First-principles data

## gaseous Mo(N(CH3)2)3(OSiH3)
ωB97M-V//ωB97X-D3(BJ) results
energy of the triplet relative to the singlet: 27.2 kJ/mol

## parallel bilayer of WSi2N4 on MoSi2N4 in AbBcBbA CaAbAaC stacking, sites lettered from the bottom, anions in capitals, strained to a common lattice
LDA results
remark: not checked against measurements
calculated band gap: 1.39 eV

## solid Cr(C6H6)2, molecular crystal, space group Pa-3, 4 formula units per primitive cell
rev-vdW-DF2 results
remark: this method missed its lab check on differences between like compounds; melting and decomposition are ignored; this method overstates metal-organics' vapor pressures, on average over tenfold; this functional's sublimation energies depend on the pseudopotentials
log10 of the vapor pressure in Pa (25 °C): -1.8
log10 of the vapor pressure in Pa (75 °C): 0.4
log10 of the vapor pressure in Pa (125 °C): 2.1
log10 of the vapor pressure in Pa (175 °C): 3.4
sublimation temperature at a vapor pressure of 1 Torr: 399 K

## the gas-phase reaction PCl3 → PCl2 + Cl
PBE0-D3(BJ) results
P-Cl distance to the leaving ligand in the reactant: 2.048 Å
total Wiberg-Mayer bond order to the leaving ligand: 0.94
relaxed force constant of the bond that breaks: 245 N/m
Bader charge on the leaving ligand in the reactant: -0.55 e
electronic dissociation energy to unrelaxed fragments: 323 kJ/mol

## aqueous cleavage of the Si-Si bond of SiH-Si under the dimer of a nine-atom cage cut from Si(100) and capped with H (a cluster model of silicon) by HF, 3 further explicit waters, etchant at 1 mol/L, direct path with no adduct
PBE0-D3(BJ)/SMD//B3LYP-D4 results
remark: this method missed its lab check; the change with temperature is unreliable; rough, as its top isn't a saddle
log10 of the Eyring rate per bond in s⁻¹ (80 °C, 1 mol/L of etchant): -6.6

## a-InGaZnO4 model prepared by cooling at 270 K/ps, In atom (neighbours O at 2.06, 2.08, 2.14, 2.19 and 2.23 Å; nearest metal Zn at 3.06 Å; 5.03 Å from the defect) at interstitial H (charge 0; as H on metal; nearest metals Zn at 1.7 Å, Zn at 1.7 Å, Zn at 2.6 Å, Zn at 2.7 Å and Zn at 3.0 Å)
HSE06 on r2SCAN geometries results
remark: a learned potential made the glass; this method's Ga and In couplings were 30 to 70% too small in two measured radicals; the isotropic part lacks core polarization; this form is never the stable one in HSE06
isotropic ¹¹⁵In hyperfine coupling: -17.7 MHz
principal ¹¹⁵In hyperfine value (smallest in size): -16.9 MHz
principal ¹¹⁵In hyperfine value (middle in size): -17.9 MHz
principal ¹¹⁵In hyperfine value (largest in size): -18.2 MHz

## solution-phase equilibrium C3H2O4²⁻ + [Pt(H2O)4]²⁺ ⇌ [Pt(C3H2O4)(H2O)2]⁰ + 2 H2O (solvent: water), ligand, in any protonation state: malonate
ωB97M-V/SMD//B3LYP-D4 with no outer waters results
remark: this method missed its lab check; the method's mean absolute error on like measurements is 8.1 log units; a structure keeps a stray imaginary mode
log10 of the binding constant at 25 °C: 25.9
standard Gibbs energy of reaction at 25 °C: -147.8 kJ/mol

## anatase (TiO2)_8 containing 1 substitutional Si at Ti positions, (001) film at +2% biaxial strain, space group P-42m, the ideal anatase cell's axes a ≤ b
GGA-PBEsol results
remark: the same calculation in r2SCAN+rVV10 missed its lab check; r2SCAN+rVV10 missed a lab check of how strain shifts anatase's soft mode
soft-mode frequency along a: 40 cm-1
soft-mode frequency along b: 40 cm-1
soft-mode frequency along c: 224 cm-1
soft-mode share of the ionic permittivity along a: 0.25
soft-mode share of the ionic permittivity along b: 0.25
soft-mode share of the ionic permittivity along c: 0.14

## O2 on unpassivated, bare Cu(100), coverage 0.99 per nm², intact
rev-vdW-DF2 results
shortest bond from adsorbate O to surface Cu: 1.95 Å

## H-covered Ge(110), reaction SiH2Cl2(g) + H* → SiH2Cl* + HCl(g) (exchange with a surface group; the two bonds swap partners) at a surface Ge atom, 1.36 nm² cell
rev-vdW-DF2//r2SCAN+rVV10 results
remark: not checked against measurements
adsorption energy before reaction (negative if bound): -0.25 eV
reaction energy (from the separated reactants to the separated products): 0.52 eV
reaction energy (from the separated reactants to the adsorbed products, before desorption): 0.36 eV
desorption energy of the gaseous product: 0.16 eV

## CF2O adsorbed on Co(0001)
detailed balance with unit sticking on r2SCAN+rVV10//rev-vdW-DF2 results
remark: the same calculation in rev-vdW-DF2 missed its lab check on binding energies
log10 of the desorption rate constant in s⁻¹ (200 °C): 10.8
log10 of the desorption rate constant in s⁻¹ (300 °C): 11.8
log10 of the desorption rate constant in s⁻¹ (400 °C): 12.5

## cubic RhAl (Pm-3m, cubic), N bound to the Rh vacancy, N next to 4 Al and 1 Rh, including the vacancy's formation, N taken from NH3 with release of H2, removed Rh referred to the pure element
RPBE on rescaled r2SCAN geometries results
remark: not checked against measurements
solution energy (without zero-point energy): 3.51 eV
solution energy (with zero-point energy from r2SCAN): 3.11 eV

## free pair of neutral carbon and hafnium atoms, lowest electronic state found, relative to the separate atoms
scalar-relativistic Hartree-Fock results
remark: not checked against measurements
interaction energy (0.5 Å apart): 659.7 eV
interaction energy (0.6 Å apart): 368.5 eV
interaction energy (0.7 Å apart): 212.2 eV

## indium gallium oxide (amorphous, 3 In per 1 Ga), In atom (bonded to 6 O; 2.76 Å from the defect) at an O vacancy holding two H (charge 0; as two H on metals; the missing O was bonded to 3 In; nearest metals In at 1.9 Å, In at 2.1 Å, In at 2.1 Å, In at 3.7 Å and In at 3.7 Å)
HSE06 on r2SCAN geometries results
remark: such values missed their lab check, which had only other elements; a learned potential made the glass
quadrupole coupling C_Q of ¹¹⁵In: -208 MHz

## the reaction CH3NCH* → CH3N* + CH* on Si-terminated ZrSi2(021) (axes c < a < b)
harmonic transition-state theory on rev-vdW-DF2 results
remark: this method missed its lab check on barriers
log10 of the forward rate constant in s⁻¹ (200 °C): 3.8
log10 of the forward rate constant in s⁻¹ (300 °C): 5.3
log10 of the forward rate constant in s⁻¹ (400 °C): 6.4
log10 of the backward rate constant in s⁻¹ (300 °C, per site at unit coverages): -4.1

## monoclinic HfO2 (P21/c), Al on Hf's site, net spin 1 μB at charge 0 and 0 μB at charge -1
HISS results
remark: the same atoms are lower as another defect; the host also self-traps holes; such values missed their lab check
vertical photoionization energy (hole release from charge 0): 3.02 eV

## β-Si3N4(0001) with 6.0 Cl and 6.0 NH per nm²
HSE06//r2SCAN+rVV10 results
remark: this level lies at the slab's back; a thin slab's edges, which may be those of its other face
conduction band minimum relative to the vacuum level: -2.04 eV

## m-ZrO2 (110) slab in vacuum (P21/c, 8 cation layers), with 5 H2O taken up on each face per 39 Å² cell
r2SCAN+rVV10 results
remark: not checked against measurements
change from the bulk in the spacing between cation layers 1 and 2 (counted from the surface, mean of both faces): 2.8 %
change from the bulk in the spacing between cation layers 2 and 3 (counted from the surface, mean of both faces): -1.8 %
change from the bulk in the spacing between cation layers 3 and 4 (counted from the surface, mean of both faces): 1.9 %
change from the bulk in the spacing between cation layers 4 and 5 (counted from the surface, mean of both faces): -0.9 %

## AlH3Cl* on Al-terminated RuAl(100)
RPBE//rev-vdW-DF2 results
remark: the same calculation in rev-vdW-DF2 missed its lab check
formation energy (against Al(s), HCl(g) and H2(g)): -2.74 eV

## gaseous MoCl4(NMe2)
PBE0-D3(BJ) results
Mo-Cl distance (centre to ligand): 2.306 Å
Mo-N distance (centre to ligand): 1.850 Å
intrinsic atomic orbital charge on the central Mo: 1.27 e
Bader charge on the central Mo: 2.13 e

## TiCl3 + rearranged O2CH⁺ + 2e⁻ channel in the electron ionization of gas-phase TiCl3(O2CH)
r2SCAN-D4//ωB97X-D3(BJ) results
remark: not checked against measurements
thermochemical threshold energy at 0 K: 11.83 eV

## In-Ga-Zn oxide (amorphous, 5:1:6 metal atomic ratio), O atom (bonded to 3 In and 1 Zn; 3.89 Å from the defect) at an O vacancy holding one H (charge -1; as H on metal; the missing O was bonded to 1 In and 3 Zn; nearest metals Zn at 1.6 Å, Zn at 1.8 Å, In at 2.0 Å, Zn at 2.2 Å and Zn at 3.1 Å)
LAK on r2SCAN geometries results
remark: such values missed their lab check; a learned potential made the glass; it may ionize in a larger cell; metals trap two of the electrons, and in HSE06 such forms are almost never as stable as charge +1
quadrupole coupling C_Q of ¹⁷O: -1.66 MHz

## Ge–Si bond cleavage in Ge(OH)3-SiH3 (a cluster model of SiGe) by F⁻ in aqueous solution, 3 further explicit waters, etchant at 1 mol/L, associative path
ωB97M-V/C-PCM//B3LYP-D4 results
remark: this method missed its lab check; ωB97M-V's barriers for Ge and SiGe are far above those from measured etch rates
Gibbs energy barrier at 25 °C (largest rise from the reactants or any minimum reached first): 125.6 kJ/mol
log10 of the Eyring rate per bond in s⁻¹ (25 °C, 1 mol/L of etchant): -9.2

## H-covered Ru(0001) (θ = 1 ML, fcc sites), O atom (bonded to 3 Ru of the surface; accepting an H bond from O) of reacted O3 (split into H2O2 (with H2 from the slab, on Ru) and O (on Ru)), coverage 0.99 per nm²
r2SCAN ΔSCF on r2SCAN+rVV10 geometries results
remark: other products may be lower
core-level O 1s binding energy (from the Fermi level, calibrated to one measured line): 529.81 eV